Q: What does r2SCAN+rVV10 and r2SCAN give for NaCl-type BaSe?
A: The scattering efficiency of the strongest Raman line is 0 ×10⁻⁹ per cm per sr, the Raman efficiency summed over all modes is 0 ×10⁻⁹ per cm per sr and the isotropic average of the electronic dielectric tensor is 4.80.
Experiment gives it an electronic permittivity of 4.97 (rock-salt).